pseudomorphic Ir on Pd(110) by PBEsol (remark: the same calculation in r2SCAN+rVV10 missed its lab check on wetting) -> energy cost per film atom of growing monolayer 1 from strain-free bulk metal (negative when wetting is favoured) 1.09 eV, incremental formation energy per atom of layer 2 vs. unstrained bulk metal -0.29 eV, incremental formation energy per atom of layer 3 vs. unstrained bulk metal 0.20 eV, Δγ for the first monolayer, bulk-metal reference 1.64 J m-2, Eb(1 ML) = (E_slab + N E_atom − EML/slab)/N 7.29 eV, energy per atom to bury the first monolayer beneath the top substrate layer -0.68 eV
pseudomorphic titanium on tantalum (100) by RPBE (remark: the same calculation in r2SCAN+rVV10 missed its lab check on wetting) -> energy cost per film atom of growing monolayer 1 from strain-free bulk metal (negative when wetting is favoured) -0.54 eV, incremental formation energy per atom of layer 2 vs. unstrained bulk metal 0.22 eV, incremental formation energy per atom of layer 3 vs. unstrained bulk metal 0.11 eV, Δγ for the first monolayer, bulk-metal reference -0.78 J m-2, Eb(1 ML) = (E_slab + N E_atom − EML/slab)/N 5.35 eV, energy per atom to bury the first monolayer beneath the top substrate layer 0.78 eV
pseudomorphic iridium on platinum (110) by r2SCAN+rVV10 (remark: this method missed its lab check on wetting; the program warned about an electronic state; the slab's magnetism may be an artefact) -> energy cost per film atom of growing monolayer 1 from strain-free bulk metal (negative when wetting is favoured) 0.73 eV, incremental formation energy per atom of layer 2 vs. unstrained bulk metal 0.03 eV, incremental formation energy per atom of layer 3 vs. unstrained bulk metal 0.14 eV, Δγ for the first monolayer, bulk-metal reference 1.07 J m-2, Eb(1 ML) = (E_slab + N E_atom − EML/slab)/N 6.85 eV, energy per atom to bury the first monolayer beneath the top substrate layer -0.40 eV
pseudomorphic Zn on bare TaC(100) by PBEsol (remark: the same calculation in r2SCAN+rVV10 missed its lab check on wetting) -> energy cost per film atom of growing monolayer 1 from strain-free bulk metal (negative when wetting is favoured) 0.43 eV, incremental formation energy per atom of layer 2 vs. unstrained bulk metal -0.14 eV, incremental formation energy per atom of layer 3 vs. unstrained bulk metal 0.07 eV, Δγ for the first monolayer, bulk-metal reference 0.70 J m-2, Eb(1 ML) = (E_slab + N E_atom − EML/slab)/N 1.15 eV
pseudomorphic aluminum on osmium (0001) by PBEsol (remark: the same calculation in r2SCAN+rVV10 missed its lab check on wetting) -> energy cost per film atom of growing monolayer 1 from strain-free bulk metal (negative when wetting is favoured) -0.98 eV, incremental formation energy per atom of layer 2 vs. unstrained bulk metal -0.22 eV, incremental formation energy per atom of layer 3 vs. unstrained bulk metal 0.15 eV, Δγ for the first monolayer, bulk-metal reference -2.44 J m-2, Eb(1 ML) = (E_slab + N E_atom − EML/slab)/N 4.79 eV, energy per atom to bury the first monolayer beneath the top substrate layer 0.38 eV
pseudomorphic Zn on clean TiC(100) by RPBE (remark: the same calculation in r2SCAN+rVV10 missed its lab check on wetting) -> energy cost per film atom of growing monolayer 1 from strain-free bulk metal (negative when wetting is favoured) 0.08 eV, incremental formation energy per atom of layer 2 vs. unstrained bulk metal 0.00 eV, incremental formation energy per atom of layer 3 vs. unstrained bulk metal -0.01 eV, Δγ for the first monolayer, bulk-metal reference 0.13 J m-2, Eb(1 ML) = (E_slab + N E_atom − EML/slab)/N 0.66 eV
pseudomorphic Ti on Zr(0001) by rev-vdW-DF2 (remark: the same calculation in r2SCAN+rVV10 missed its lab check on wetting) -> energy cost per film atom of growing monolayer 1 from strain-free bulk metal (negative when wetting is favoured) 0.31 eV, incremental formation energy per atom of layer 2 vs. unstrained bulk metal 0.12 eV, Δγ for the first monolayer, bulk-metal reference 0.56 J m-2, Eb(1 ML) = (E_slab + N E_atom − EML/slab)/N 5.07 eV, energy per atom to bury the first monolayer beneath the top substrate layer -0.18 eV
pseudomorphic gold on rhodium (110) by PBEsol (remark: the same calculation in r2SCAN+rVV10 missed its lab check on wetting) -> energy cost per film atom of growing monolayer 1 from strain-free bulk metal (negative when wetting is favoured) -0.59 eV, incremental formation energy per atom of layer 2 vs. unstrained bulk metal -0.01 eV, incremental formation energy per atom of layer 3 vs. unstrained bulk metal 0.03 eV, Δγ for the first monolayer, bulk-metal reference -0.93 J m-2, Eb(1 ML) = (E_slab + N E_atom − EML/slab)/N 4.32 eV, energy per atom to bury the first monolayer beneath the top substrate layer 1.11 eV